Computed values

Hf-Zr-Co compound HfZr3Co8 (R3m)
functional: r2SCAN
sizes of spin moments (with spin-orbit coupling, Hf): 0.29 μB
sizes of spin moments (with spin-orbit coupling, Zr): 0.34 μB
sizes of spin moments (with spin-orbit coupling, Co): 1.37 μB
net spin moment (with spin-orbit coupling): 8.04 μB per formula unit

Ni2PtUO8 (nickel platinum uranium oxide) (Cmmm)
functional: r2SCAN+U
sizes of spin moments (with spin-orbit coupling, Ni): 1.59 μB
net spin moment (with spin-orbit coupling): 4.03 μB per formula unit

V-Fe-Pt compound VFePt (Cmcm)
functional: r2SCAN
sizes of spin moments (with spin-orbit coupling, V): 1.72 μB
sizes of spin moments (with spin-orbit coupling, Fe): 2.97 μB

CsTlCuCl6 (cesium thallium copper chloride) (C2)
functional: r2SCAN+U+rVV10
sizes of spin moments (with spin-orbit coupling, Cu): 0.60 μB
net spin moment (with spin-orbit coupling): 1.00 μB per formula unit

Rb3CmSb2O6 (P-3m1)
functional: r2SCAN
sizes of spin moments (with spin-orbit coupling, Cm): 6.22 μB

LiAc2IrO6 (lithium actinium iridium oxide) (R-3)
functional: r2SCAN
sizes of spin moments (with spin-orbit coupling, Ir): 0.74 μB
net spin moment (with spin-orbit coupling): 1.79 μB per formula unit

Co2PdPt8 (C2/m)
functional: r2SCAN
sizes of spin moments (with spin-orbit coupling, Co): 2.27 μB
sizes of spin moments (with spin-orbit coupling, Pd): 0.15 μB
sizes of spin moments (with spin-orbit coupling, Pt): 0.24 μB
net spin moment (with spin-orbit coupling): 6.36 μB per formula unit

RaRu2O6 (radium ruthenium oxide) (P-31m)
functional: r2SCAN
sizes of spin moments (with spin-orbit coupling, Ru): 1.37 μB

TlFeS2 (C2/m)
functional: r2SCAN
sizes of spin moments (with spin-orbit coupling, Fe): 3.17 μB

TlCu2HfBr8 (thallium copper hafnium bromide) (P-1)
functional: r2SCAN+rVV10
sizes of spin moments (with spin-orbit coupling, Cu): 0.28 μB

Li2CdNpF8 (I-4)
functional: r2SCAN
sizes of spin moments (with spin-orbit coupling, Np): 2.49 μB
net spin moment (with spin-orbit coupling): 2.87 μB per formula unit

NaNpBr4 (Imma)
functional: r2SCAN+rVV10
sizes of spin moments (with spin-orbit coupling, Np): 3.61 μB